Relaxed structures from a DFT study of interstitial Mg in Ga7AlAs8 (F-43m)

They can include metastable forms and reference structures, such as a clean host or a free molecule. Learned potentials proposed many of the starting structures, and made any amorphous part.

A periodic cell (Al4As32Ga28Mg, charge +2), relaxed in r2SCAN with forces of up to 0.12 eV/Å left:
65
Lattice="0 11.3396 0 -11.3396 0 0 0 0 11.3396" pbc="T T T"
Ga -8.507 2.828 0.005
Al -0.003 5.665 0.004
Ga -2.842 8.501 0.006
Al -5.689 11.317 0.012
As -7.11 1.396 1.411
As -1.375 1.353 1.377
As -9.91 4.262 1.403
As -4.309 4.293 1.375
As -7.103 7.091 1.434
As -1.403 7.1 1.404
As -9.911 9.901 1.437
As -4.273 9.898 1.414
Ga -11.241 2.826 2.84
Ga -5.771 2.824 2.846
Mg -2.844 2.824 2.844
Ga -8.509 5.661 2.84
Ga -2.838 5.767 2.839
Ga -5.671 8.49 2.846
Ga -0.006 8.501 2.842
Ga -2.838 11.24 2.838
Ga -8.513 11.337 2.846
As -9.916 7.09 4.246
As -7.111 9.893 4.246
As -4.323 1.339 4.325
As -9.926 1.383 4.284
As -7.112 4.255 4.274
As -1.374 4.293 4.31
As -4.284 7.079 4.284
As -1.414 9.897 4.273
Ga -8.512 2.817 5.673
Al -5.69 5.655 5.69
Ga -8.515 8.494 5.691
Ga -2.846 8.49 5.671
Al -0.012 11.317 5.689
Ga -2.845 2.824 5.773
Ga -11.264 5.738 5.754
Ga -5.762 11.233 5.763
As -7.107 1.415 7.108
As -1.41 1.396 7.111
As -9.91 4.232 7.105
As -4.275 4.255 7.113
As -7.094 7.08 7.094
As -1.434 7.091 7.104
As -9.93 9.912 7.097
As -4.244 9.893 7.112
Ga -5.672 2.817 8.514
Ga -0.004 2.828 8.507
Ga -8.511 5.674 8.511
Ga -2.84 5.661 8.509
Ga -11.334 8.493 8.512
Ga -5.69 8.495 8.515
Ga -8.514 11.318 8.514
Ga -2.845 11.337 8.514
As -9.918 1.422 9.918
As -4.282 1.384 9.928
As -7.104 4.232 9.912
As -1.403 4.262 9.91
As -9.932 7.074 9.933
As -4.246 7.09 9.917
As -7.096 9.912 9.93
As -1.435 9.901 9.912
Ga -2.838 2.827 11.242
Ga -5.753 5.738 11.265
Ga -8.511 8.493 11.335
Ga -11.265 11.248 11.266

A periodic cell (Al4As32Ga28Mg, charge +2), relaxed in r2SCAN with forces of up to 0.11 eV/Å left:
65
Lattice="0 11.3396 0 -11.3396 0 0 0 0 11.3396" pbc="T T T"
Al -11.336 5.665 0.006
Al -5.67 11.336 0.006
As -7.1 1.406 1.403
As -1.398 1.405 1.426
As -9.929 4.235 1.404
As -4.189 4.197 1.354
As -7.134 7.14 1.36
As -1.396 7.112 1.394
As -9.925 9.934 1.424
As -4.225 9.936 1.395
Ga -8.501 0.003 2.836
Ga -2.832 0.003 2.83
Ga -5.658 2.738 2.83
Ga -11.331 2.833 2.837
Ga -8.596 5.673 2.835
Mg -5.669 5.653 2.814
Ga -2.731 5.677 2.828
Ga -11.33 8.504 2.83
Ga -5.659 8.6 2.83
As -9.941 1.392 4.247
As -1.401 9.934 4.228
As -4.235 1.398 4.273
As -7.14 4.194 4.311
As -1.403 4.233 4.264
As -9.937 7.1 4.273
As -4.218 7.117 4.312
As -7.102 9.931 4.266
Ga -8.586 2.747 5.749
Ga -2.826 2.827 5.677
Ga 0 5.662 5.669
Ga -8.508 8.509 5.678
Ga -2.752 8.579 5.733
Ga -5.671 11.334 5.669
Al -0.006 11.329 5.685
Al -5.679 5.657 5.769
As -7.073 1.402 7.102
As -1.413 1.418 7.087
As -4.233 4.234 7.1
As -9.932 4.261 7.101
As -7.101 7.102 7.101
As -1.4 7.076 7.096
As -9.918 9.922 7.086
As -4.256 9.932 7.094
Ga -2.825 0.004 8.499
Ga -11.336 2.823 8.505
Ga -5.662 2.832 8.505
Ga -8.503 5.673 8.504
Ga -2.833 5.67 8.497
Ga -11.329 8.509 8.501
Ga -5.666 8.504 8.496
Ga -8.513 11.337 8.505
As -9.92 1.414 9.924
As -4.265 1.395 9.913
As -7.102 4.234 9.905
As -1.396 4.272 9.902
As -9.938 7.069 9.914
As -4.227 7.11 9.903
As -7.064 9.938 9.902
As -1.406 9.928 9.91
Ga -2.743 2.753 11.243
Ga -5.662 5.673 11.229
Ga -8.576 8.586 11.245
Ga -8.507 2.829 11.334
Ga -2.816 8.519 11.324
Ga -11.334 11.338 11.331

A periodic cell (Al4As32Ga28Mg, charge +2), relaxed in r2SCAN:
65
Lattice="0 11.3396 0 -11.3396 0 0 0 0 11.3396" pbc="T T T"
Ga -11.334 0.017 0.022
Ga -8.533 2.812 0.02
Ga -2.844 2.827 -0.001
Al -0.026 5.645 0.009
Ga -5.652 5.676 0.024
Ga -8.49 8.52 0
Ga -2.857 8.478 0.016
Al -5.674 11.335 0.004
As -7.082 1.425 1.407
As -1.423 1.418 1.416
As -4.251 4.248 1.419
As -9.927 4.256 1.42
As -7.09 7.089 1.416
As -1.416 7.083 1.419
As -9.921 9.921 1.416
As -4.243 9.928 1.407
Ga -8.518 0.037 2.804
Ga -2.835 0.002 2.829
Ga -11.328 2.81 2.817
Ga -5.669 2.835 2.829
Ga -8.486 5.651 2.826
Ga -2.86 5.683 2.818
Ga -5.634 8.493 2.803
Ga -0.021 8.525 2.824
As -4.248 1.422 4.244
As -7.082 4.247 4.244
As -1.487 4.182 4.192
As -9.925 7.087 4.242
As -1.423 9.928 4.244
As -7.009 10.001 4.166
As -9.929 1.41 4.261
As -4.262 7.082 4.26
Ga -8.382 8.632 5.535
Ga -8.488 2.829 5.644
Ga -0.119 5.56 5.551
Ga -2.843 8.522 5.643
Ga -5.645 0.026 5.677
Al -0.023 0.001 5.656
Ga -2.858 2.813 5.691
Al -5.672 5.649 5.656
As -7.089 1.418 7.083
As -1.417 1.414 7.089
As -9.926 4.243 7.087
As -4.258 4.255 7.089
Mg -9.908 7.078 7.087
As -7.084 7.089 7.085
As -1.43 7.086 7.086
As -9.921 9.927 7.082
As -4.253 9.921 7.083
Ga -8.487 0.006 8.517
Ga -2.86 0.022 8.497
Ga -5.645 2.808 8.497
Ga -0.024 2.829 8.522
Ga -2.842 5.646 8.522
Ga -5.664 8.525 8.518
Ga -8.387 5.551 8.624
Ga -0.115 8.62 8.611
As -9.93 1.411 9.917
As -4.261 1.407 9.931
As -1.428 4.242 9.93
As -9.931 7.079 9.932
As -4.259 7.08 9.916
As -7.084 9.927 9.923
As -7.028 4.178 9.993
As -1.487 9.979 9.988

A periodic cell (Al4As32Ga28Mg, charge +2), relaxed in r2SCAN:
65
Lattice="0 11.3396 0 -11.3396 0 0 0 0 11.3396" pbc="T T T"
Ga -0.013 0.004 0.015
Ga -8.513 2.735 0.007
Ga -2.848 2.828 0.007
Mg -8.498 5.665 0.025
Ga -5.564 5.676 0.01
Al -0.125 5.66 0.025
Ga -2.84 8.512 0.012
Ga -8.511 8.612 0.007
Al -5.686 11.337 0.019
As -7.086 1.403 1.448
As -1.436 1.413 1.425
As -4.242 4.236 1.448
As -1.448 7.106 1.449
As -9.95 9.939 1.446
As -4.251 9.936 1.418
As -9.988 4.208 1.475
As -7.047 7.136 1.477
Ga -8.519 0.004 2.851
Ga -2.844 0.002 2.853
Ga -5.674 2.831 2.85
Ga -0.079 2.764 2.928
Ga -2.849 5.679 2.854
Ga -0.019 8.513 2.853
Ga -5.599 8.582 2.922
Ga -8.512 5.673 2.952
As -9.932 1.398 4.286
As -4.26 1.42 4.265
As -7.081 4.234 4.282
As -1.44 4.265 4.276
As -9.95 7.106 4.283
As -4.263 7.075 4.285
As -7.104 9.936 4.275
As -1.429 9.926 4.266
Ga -5.671 0.004 5.679
Ga -8.519 2.832 5.677
Ga -2.843 2.83 5.684
Al -5.686 5.668 5.69
Ga -0.011 5.67 5.683
Ga -8.513 8.512 5.681
Ga -2.844 8.51 5.676
Al -0.025 11.332 5.693
As -7.102 1.413 7.085
As -1.43 1.418 7.1
As -9.949 4.237 7.085
As -4.251 4.266 7.088
As -7.082 7.111 7.086
As -1.434 7.083 7.088
As -9.918 9.934 7.093
As -4.255 9.929 7.093
Ga -5.598 2.763 8.442
Ga -8.515 5.676 8.417
Ga -0.072 8.574 8.448
Ga -8.51 0.007 8.51
Ga -2.845 0.006 8.513
Ga -0.019 2.831 8.511
Ga -2.839 5.671 8.51
Ga -5.669 8.519 8.505
As -9.95 1.4 9.918
As -4.261 1.399 9.949
As -7.047 4.211 9.887
As -1.449 4.235 9.919
As -9.987 7.113 9.915
As -4.24 7.11 9.912
As -7.079 9.943 9.912
As -1.433 9.934 9.941

A periodic cell (Al4As32Ga28Mg, charge +2), relaxed in r2SCAN:
65
Lattice="0 11.3396 0 -11.3396 0 0 0 0 11.3396" pbc="T T T"
Ga -5.614 5.701 0.029
Ga -2.836 8.485 0.038
Al -5.656 11.32 0.002
Mg -9.904 1.429 1.416
As -7.071 1.421 1.423
As -1.412 1.416 1.433
As -4.234 4.247 1.432
As -9.902 4.259 1.428
As -7.068 7.089 1.429
As -1.393 7.086 1.434
As -9.907 9.912 1.433
As -4.237 9.929 1.431
Ga -2.842 5.696 2.836
Ga -5.625 8.484 2.837
Ga -5.654 2.851 2.859
Ga -8.466 5.678 2.864
Ga -0.006 8.5 2.872
Ga -2.831 11.322 2.871
Ga -0.098 2.953 2.962
Ga -8.376 11.228 2.963
As -9.914 1.408 4.275
As -4.243 1.419 4.266
As -7.064 4.259 4.268
As -1.471 4.316 4.334
As -9.908 7.084 4.266
As -4.244 7.079 4.274
As -7.011 9.853 4.332
As -1.412 9.917 4.273
Ga -5.632 0.006 5.707
Ga -2.836 2.812 5.707
Ga -8.47 2.851 5.677
Ga -11.31 5.687 5.711
Al -5.656 5.669 5.689
Ga -8.506 8.484 5.708
Ga -2.829 8.499 5.68
Al -0.006 11.316 5.693
As -7.067 1.425 7.097
As -1.397 1.411 7.105
As -9.899 4.246 7.1
As -4.228 4.26 7.092
As -7.066 7.091 7.098
As -1.405 7.09 7.097
As -9.906 9.927 7.103
As -4.234 9.919 7.102
Ga -2.841 0.012 8.502
Ga -5.613 2.823 8.492
Ga -0.005 2.857 8.508
Ga -8.504 5.704 8.494
Ga -2.819 5.675 8.51
Ga -11.303 8.478 8.498
Ga -5.653 8.506 8.512
Ga -8.461 11.325 8.503
As -9.906 1.417 9.923
As -4.242 1.41 9.945
As -6.985 4.339 9.854
As -1.409 4.26 9.927
As -9.909 7.084 9.949
As -4.229 7.097 9.927
As -7.065 9.92 9.927
As -1.465 9.851 9.875
Ga -8.364 2.967 11.213
Ga -0.095 11.222 11.238
Ga -2.827 2.851 11.328
Al -0.004 5.67 11.338
Ga -8.466 8.501 11.331

A periodic cell (Al8As64Ga56Mg, charge +2), relaxed in r2SCAN:
129
Lattice="-11.3396 0 11.3396 0 11.3396 11.3396 -11.3396 11.3396 0" pbc="T T T"
Ga -0.006 0.001 0.006
Ga -2.837 2.831 0.009
Ga -5.667 5.661 0.006
As -1.42 1.415 1.42
As -4.254 4.248 1.422
As -7.087 7.083 1.412
As -9.924 9.92 1.413
Ga -2.837 0.004 2.836
Ga -5.667 2.832 2.837
Ga -0.008 2.832 2.837
Ga -8.485 5.666 2.84
Ga -2.837 5.662 2.837
Ga -11.343 8.525 2.84
Ga -5.672 8.479 2.842
Ga -8.529 11.337 2.842
As -9.917 7.093 4.236
As -7.102 9.907 4.239
As -4.254 1.416 4.254
As -1.421 4.249 4.253
As -7.079 4.252 4.255
As -4.257 7.073 4.257
As -12.759 9.93 4.254
As -9.936 12.753 4.256
Ga -5.667 0.001 5.667
Ga -8.483 2.837 5.672
Ga -2.837 2.833 5.666
Al -5.675 5.67 5.675
Ga -0.006 5.661 5.668
Ga -14.172 8.525 5.672
Ga -8.511 8.5 5.679
Ga -2.842 8.479 5.673
Al -11.342 11.335 5.673
Ga -8.529 14.166 5.67
Ga -11.263 5.745 5.753
Ga -5.754 11.255 5.754
As -7.09 1.406 7.09
As -9.913 4.231 7.103
As -4.255 4.252 7.079
As -12.778 7.096 7.102
As -7.091 7.087 7.09
As -1.412 7.083 7.088
As -15.602 9.919 7.091
As -9.924 9.921 7.089
As -4.239 9.907 7.103
As -12.758 12.754 7.078
As -7.102 12.771 7.103
As -9.923 15.594 7.089
Ga -11.344 2.836 8.531
Ga -5.672 2.837 8.483
Ga -14.173 5.664 8.53
Ga -8.508 5.677 8.507
Ga -2.84 5.666 8.484
Ga -11.333 8.503 8.505
Ga -5.68 8.5 8.511
Ga -14.172 11.337 8.484
Ga -8.51 11.33 8.509
Ga -2.842 11.337 8.53
Ga -11.344 14.169 8.485
Ga -5.67 14.166 8.529
Ga -8.506 17.008 8.507
Ga -11.339 19.84 8.507
As -9.924 1.407 9.924
As -7.103 4.232 9.913
As -12.759 4.25 9.937
As -15.601 7.084 9.925
As -9.925 7.086 9.925
As -4.236 7.093 9.916
As -18.431 9.916 9.924
As -12.778 9.906 9.913
As -7.09 9.921 9.924
As -1.413 9.92 9.924
As -15.616 12.733 9.899
As -9.915 12.774 9.915
As -4.256 12.753 9.937
As -12.74 15.609 9.903
As -7.089 15.594 9.924
As -9.921 18.426 9.921
Ga -14.178 14.169 11.225
Ga -8.53 2.836 11.343
Al -11.34 5.669 11.34
Ga -5.753 5.745 11.264
Ga -14.173 8.479 11.344
Ga -8.506 8.502 11.333
Ga -2.84 8.525 11.343
Al -17.019 11.328 11.334
Ga -11.262 11.255 11.262
Al -5.674 11.334 11.341
Ga -8.485 14.169 11.344
Al -11.333 17.015 11.333
Ga -8.506 19.84 11.339
As -15.615 9.895 12.741
As -18.453 12.733 12.739
As -12.709 12.703 12.709
As -15.644 15.637 12.71
As -9.903 15.609 12.74
As -12.74 18.446 12.739
As -9.936 4.25 12.759
As -12.758 7.073 12.758
As -7.102 7.096 12.778
As -9.913 9.907 12.778
As -4.255 9.93 12.759
As -7.078 12.754 12.758
Ga -8.53 5.664 14.173
Ga -11.343 8.479 14.174
Ga -5.672 8.525 14.173
Ga -14.176 11.219 14.177
Ga -8.484 11.337 14.172
Ga -17.129 14.169 14.178
Mg -14.177 14.17 14.177
Ga -11.224 14.169 14.179
Ga -14.178 17.123 14.178
As -9.925 7.084 15.601
As -12.741 9.895 15.615
As -7.091 9.919 15.602
As -15.644 12.703 15.644
As -9.899 12.733 15.616
As -18.452 15.609 15.614
As -12.71 15.637 15.644
As -15.615 18.449 15.615
Al -11.334 11.328 17.019
Al -17.019 17.014 17.019
Ga -19.846 19.84 17.016
Ga -14.178 14.168 17.129
As -9.923 9.916 18.431
As -18.431 18.424 18.431
As -12.739 12.732 18.453
As -15.614 15.608 18.453
Ga -17.015 19.84 19.847
Ga -19.847 22.671 19.847

A periodic cell (Al4As32Ga28Mg, charge +2), relaxed in r2SCAN:
65
Lattice="0 11.3396 0 -11.3396 0 0 0 0 11.3396" pbc="T T T"
As -7.164 1.363 1.344
As -1.35 7.185 1.32
As -1.418 1.419 1.399
As -9.925 4.265 1.407
As -4.253 4.258 1.392
As -7.098 7.103 1.4
As -9.919 9.939 1.399
As -4.261 9.927 1.408
Ga -5.786 2.726 2.705
Ga -2.712 5.811 2.692
Ga -11.33 2.823 2.799
Ga -8.51 5.696 2.808
Ga -11.318 8.547 2.831
Ga -5.689 8.512 2.809
Ga -8.534 11.336 2.845
Ga -2.821 11.335 2.8
As -4.262 1.407 4.239
As -7.085 4.263 4.248
Mg -4.23 4.257 4.212
As -1.408 4.263 4.233
As -9.928 7.097 4.238
As -7.095 9.925 4.241
As -1.431 9.926 4.239
As -9.936 1.427 4.252
As -4.271 7.078 4.256
Al -11.337 11.323 5.65
Ga -8.512 2.824 5.676
Ga -11.336 5.699 5.675
Ga -8.543 8.542 5.657
Ga -2.826 8.511 5.674
Ga -5.701 11.336 5.677
Ga -2.724 2.726 5.762
Al -5.805 5.79 5.783
As -7.102 1.415 7.086
As -1.368 1.361 7.142
As -9.929 4.259 7.071
As -4.266 4.261 7.063
As -1.414 7.101 7.082
As -7.171 7.166 7.148
As -9.938 9.939 7.084
As -4.263 9.926 7.07
Ga -8.516 0.001 8.501
Ga -5.693 2.827 8.496
Ga -11.329 2.856 8.512
Ga -8.54 5.67 8.515
Ga -2.828 5.696 8.489
Ga -11.338 8.515 8.498
Ga -5.672 8.537 8.515
Ga -2.871 11.334 8.511
As -9.934 1.422 9.909
As -4.271 1.426 9.917
As -7.092 4.264 9.909
As -1.431 4.264 9.905
As -9.934 7.096 9.917
As -4.262 7.092 9.907
As -7.099 9.932 9.915
As -1.417 9.945 9.898
Ga -0.002 0.007 11.326
Ga -2.821 2.822 11.312
Ga -8.536 2.857 11.301
Al -11.329 5.662 11.306
Ga -5.694 5.697 11.323
Ga -8.513 8.514 11.321
Ga -2.858 8.552 11.286
Al -5.672 11.323 11.314

A periodic cell (Al4As32Ga28Mg, charge +2), relaxed in HSE06:
65
Lattice="0 11.3396 0 -11.3396 0 0 0 0 11.3396" pbc="T T T"
Ga -8.507 2.828 0.007
Al 0 5.667 0
Ga -2.84 8.5 0.006
Al -5.691 11.315 0.007
As -7.11 1.389 1.41
As -1.38 1.365 1.381
As -9.911 4.265 1.405
As -4.3 4.286 1.38
As -7.103 7.087 1.43
As -1.402 7.096 1.403
As -9.918 9.903 1.431
As -4.278 9.894 1.411
Ga -11.233 2.825 2.843
Ga -5.78 2.825 2.843
Mg -2.842 2.825 2.842
Ga -8.506 5.662 2.841
Ga -2.84 5.773 2.841
Ga -5.678 8.49 2.847
Ga -0.005 8.5 2.84
Ga -2.84 11.227 2.841
Ga -8.515 11.329 2.846
As -9.92 7.087 4.244
As -9.92 1.381 4.286
As -4.312 1.356 4.313
As -7.111 4.256 4.279
As -1.38 4.286 4.301
As -4.284 7.085 4.285
As -7.107 9.899 4.252
As -1.41 9.894 4.279
Ga -8.514 2.82 5.678
Ga -11.27 5.733 5.748
Al -5.691 5.661 5.691
Ga -8.515 8.491 5.685
Ga -2.846 8.49 5.679
Al -0.007 11.314 5.691
Ga -2.842 2.825 5.781
Ga -5.755 11.249 5.756
As -7.107 1.414 7.108
As -1.41 1.389 7.112
As -9.917 4.234 7.105
As -4.279 4.257 7.111
As -7.096 7.081 7.097
As -1.429 7.087 7.103
As -9.926 9.909 7.096
As -4.251 9.9 7.108
Ga -5.677 2.82 8.514
Ga -0.006 2.827 8.508
Ga -8.512 5.67 8.513
Ga -2.84 5.662 8.507
Ga -11.336 8.494 8.512
Ga -5.684 8.491 8.515
Ga -8.515 11.32 8.515
Ga -2.845 11.329 8.515
As -9.918 1.425 9.919
As -4.285 1.381 9.921
As -7.103 4.234 9.918
As -1.404 4.265 9.911
As -9.929 7.077 9.93
As -4.243 7.086 9.921
As -7.095 9.909 9.926
As -1.43 9.903 9.919
Ga -2.841 2.825 11.233
Ga -5.748 5.733 11.27
Ga -8.511 8.494 11.336
Ga -11.269 11.258 11.27

A periodic cell (Al4As32Ga28Mg, charge +1, net moment 1 μB), relaxed in HSE06:
65
Lattice="0 11.3396 0 -11.3396 0 0 0 0 11.3396" pbc="T T T"
Al -0.002 5.665 0.002
Ga -8.513 8.492 0.003
Al -5.689 11.316 0.007
As -7.113 1.394 1.405
As -1.369 1.36 1.371
As -9.91 4.262 1.406
As -4.305 4.297 1.37
As -7.103 7.097 1.431
As -1.404 7.096 1.405
As -9.908 9.902 1.431
As -4.272 9.893 1.406
Ga -11.252 2.827 2.84
Ga -5.777 2.824 2.842
Mg -2.838 2.828 2.838
Ga -8.512 5.669 2.842
Ga -2.839 5.754 2.839
Ga -11.337 8.493 2.841
Ga -5.679 8.492 2.845
Ga -2.841 11.229 2.843
Ga -8.513 11.328 2.845
As -7.104 9.902 4.248
As -9.923 1.387 4.281
As -4.307 1.359 4.308
As -7.112 4.261 4.273
As -1.37 4.296 4.306
As -9.923 7.083 4.253
As -4.279 7.083 4.28
As -1.405 9.892 4.273
Ga -8.513 2.822 5.679
Al -5.69 5.661 5.691
Ga -8.516 8.489 5.682
Ga -2.845 8.492 5.68
Al -0.006 11.315 5.69
Ga -2.842 2.824 5.778
Ga -11.282 5.723 5.766
Ga -5.755 11.251 5.755
As -7.104 1.418 7.105
As -1.404 1.395 7.114
As -9.908 4.236 7.105
As -4.272 4.262 7.113
As -7.096 7.082 7.097
As -1.429 7.097 7.104
As -9.924 9.91 7.096
As -4.248 9.903 7.105
Ga -11.337 2.826 8.514
Ga -5.678 2.822 8.514
Ga -8.513 5.664 8.514
Ga -2.841 5.669 8.513
Ga -5.681 8.49 8.517
Ga -0.002 8.492 8.514
Ga -8.516 11.323 8.517
Ga -2.844 11.328 8.514
As -9.922 1.414 9.923
As -4.279 1.387 9.924
As -7.104 4.236 9.909
As -1.405 4.262 9.911
As -9.929 7.077 9.93
As -4.253 7.083 9.924
As -7.095 9.91 9.925
As -1.429 9.902 9.909
Ga -8.513 2.826 11.338
Ga -2.839 2.827 11.253
Ga -5.766 5.723 11.283
Ga -2.841 8.493 11.337
Ga -11.282 11.24 11.283

A periodic cell (Al4As32Ga28Mg, charge +2), relaxed in DD-RSH-CAM:
65
Lattice="0 11.3396 0 -11.3396 0 0 0 0 11.3396" pbc="T T T"
Ga -8.507 2.828 0.006
Al 0 5.667 0
Ga -2.84 8.5 0.005
Al -5.692 11.313 0.008
As -7.108 1.387 1.407
As -1.382 1.367 1.383
As -9.912 4.268 1.401
As -4.298 4.285 1.382
As -7.101 7.086 1.431
As -1.399 7.095 1.399
As -9.918 9.904 1.431
As -4.281 9.897 1.408
Ga -11.232 2.826 2.842
Ga -5.78 2.825 2.843
Mg -2.843 2.824 2.843
Ga -8.506 5.662 2.841
Ga -2.839 5.774 2.84
Ga -5.678 8.49 2.847
Ga -0.005 8.5 2.841
Ga -2.841 11.228 2.842
Ga -8.515 11.33 2.846
As -9.921 7.086 4.242
As -9.924 1.377 4.289
As -4.311 1.357 4.311
As -7.108 4.259 4.282
As -1.382 4.284 4.299
As -4.287 7.081 4.288
As -7.107 9.9 4.251
As -1.408 9.897 4.282
Ga -8.514 2.819 5.678
Ga -11.271 5.731 5.745
Al -5.693 5.66 5.693
Ga -8.515 8.491 5.683
Ga -2.846 8.49 5.679
Al -0.007 11.313 5.693
Ga -2.843 2.824 5.78
Ga -5.755 11.25 5.755
As -7.106 1.415 7.108
As -1.407 1.387 7.109
As -9.917 4.234 7.103
As -4.281 4.26 7.109
As -7.094 7.079 7.095
As -1.43 7.086 7.102
As -9.927 9.911 7.094
As -4.25 9.9 7.108
Ga -5.677 2.819 8.515
Ga -0.005 2.827 8.508
Ga -8.512 5.669 8.513
Ga -2.841 5.662 8.507
Ga -11.337 8.494 8.512
Ga -5.683 8.491 8.516
Ga -8.515 11.322 8.516
Ga -2.845 11.33 8.516
As -9.919 1.426 9.92
As -4.288 1.377 9.926
As -7.102 4.234 9.918
As -1.4 4.268 9.913
As -9.932 7.075 9.933
As -4.242 7.086 9.922
As -7.093 9.911 9.928
As -1.43 9.904 9.92
Ga -2.841 2.826 11.233
Ga -5.745 5.731 11.272
Ga -8.511 8.494 11.338
Ga -11.27 11.261 11.271

A periodic cell (Al4As32Ga28Mg, charge +1, net moment 1 μB), relaxed in DD-RSH-CAM:
65
Lattice="0 11.3396 0 -11.3396 0 0 0 0 11.3396" pbc="T T T"
Al -0.003 5.663 0.003
Ga -8.512 8.494 0.005
Al -5.691 11.315 0.008
As -7.111 1.394 1.401
As -1.371 1.359 1.373
As -9.91 4.266 1.402
As -4.306 4.295 1.372
As -7.104 7.097 1.432
As -1.401 7.096 1.401
As -9.908 9.902 1.432
As -4.273 9.895 1.402
Ga -11.255 2.83 2.836
Ga -5.777 2.824 2.843
Mg -2.839 2.828 2.839
Ga -8.513 5.67 2.842
Ga -2.835 5.751 2.835
Ga -11.336 8.492 2.842
Ga -5.678 8.493 2.844
Ga -2.842 11.229 2.843
Ga -8.512 11.329 2.844
As -7.104 9.902 4.248
As -9.928 1.385 4.282
As -4.306 1.36 4.307
As -7.11 4.265 4.274
As -1.372 4.294 4.307
As -9.925 7.081 4.253
As -4.28 7.077 4.282
As -1.401 9.894 4.274
Ga -8.512 2.823 5.678
Al -5.691 5.66 5.692
Ga -8.518 8.488 5.68
Ga -2.843 8.493 5.679
Al -0.007 11.314 5.691
Ga -2.842 2.823 5.778
Ga -11.285 5.72 5.767
Ga -5.754 11.252 5.754
As -7.104 1.419 7.105
As -1.4 1.394 7.112
As -9.908 4.235 7.105
As -4.273 4.265 7.111
As -7.094 7.082 7.094
As -1.431 7.097 7.104
As -9.925 9.912 7.094
As -4.247 9.902 7.105
Ga -11.336 2.826 8.515
Ga -5.677 2.823 8.513
Ga -8.512 5.663 8.512
Ga -2.842 5.671 8.514
Ga -5.679 8.489 8.518
Ga -0.003 8.494 8.512
Ga -8.517 11.326 8.518
Ga -2.843 11.329 8.513
As -9.924 1.413 9.925
As -4.281 1.385 9.93
As -7.104 4.234 9.908
As -1.402 4.266 9.911
As -9.932 7.074 9.934
As -4.253 7.081 9.926
As -7.093 9.912 9.926
As -1.431 9.902 9.909
Ga -8.514 2.825 11.336
Ga -2.835 2.831 11.256
Ga -5.767 5.72 11.286
Ga -2.841 8.493 11.336
Ga -11.285 11.239 11.286
